Calculated properties

crystal; case; theory; remark; result
(100) slab in vacuum with 7 cation layers cleaved from bulk rock-salt MgO (space group Fm-3m); 3×3 cell, bare, 1 Be_Mg per 79 Å² cell, dopants in the second cation layer; r2SCAN+rVV10; not checked against measurements; "mean bond-vector displacement upon doping in cation plane 1 from the face nearest the dopants 0.06 Å; mean bond-vector displacement upon doping in cation plane 2 from the face nearest the dopants 0.12 Å; mean bond-vector displacement upon doping in cation plane 3 from the face nearest the dopants 0.04 Å; mean bond-vector displacement upon doping in cation plane 4 from the face nearest the dopants 0.01 Å; mean bond-vector displacement upon doping in cation plane 5 from the face nearest the dopants 0.00 Å; mean bond-vector displacement upon doping in cation plane 6 from the face nearest the dopants 0.00 Å"
a free-standing (111) film of 6 cation layers cut from polar orthorhombic (Pca21) ZrO2; polar axis c, with 1 × (OH⁻ added on the positive face and H⁺ added on the negative face), doped with 1 Al for Zr and 1 interstitial H per 46 Å² cell, dopants in the outermost cation layer at the polarization's positive face; r2SCAN+rVV10; not checked against measurements; "average bond-vector change from doping in cation layer 1, counting from the positively polarized face 0.35 Å; average bond-vector change from doping in cation layer 2, counting from the positively polarized face 0.05 Å; average bond-vector change from doping in cation layer 3, counting from the positively polarized face 0.01 Å; average bond-vector change from doping in cation layer 4, counting from the positively polarized face 0.00 Å; average bond-vector change from doping in cation layer 5, counting from the positively polarized face 0.00 Å; average bond-vector change from doping in cation layer 6, counting from the positively polarized face 0.00 Å"
slab model of the tetragonal ZrO2 (101) surface (P42/nmc, free-standing, 6 cation layers); indices based on a 3.6 × 3.6 × 5.2 Å unit cell, no adsorbates, 2 Y_Zr + 1 V_O per 45 Å² cell, dopants at the slab center; r2SCAN+rVV10; "not checked against measurements; the doped film is only metastable"; "average bond-vector distortion on doping, cation layer 1 from the surface, two-face average 0.13 Å; average bond-vector distortion on doping, cation layer 2 from the surface, two-face average 0.14 Å; average bond-vector distortion on doping, cation layer 3 from the surface, two-face average 0.36 Å"
slab model of the tetragonal Hf0.5Zr0.5O2 (101) surface (P42/nmc, free-standing, 6 cation layers); indexed on a 3.6 × 3.6 × 5.2 Å cell, Hf and Zr in alternate planes, bare, doped with 1 N for O and 1 F for O per 45 Å² cell, dopants in the middle layers; r2SCAN+rVV10; "not checked against measurements; the doped film is only metastable"; "average bond-vector distortion on doping, cation layer 1 from the surface, two-face average 0.11 Å; average bond-vector distortion on doping, cation layer 2 from the surface, two-face average 0.08 Å; average bond-vector distortion on doping, cation layer 3 from the surface, two-face average 0.10 Å"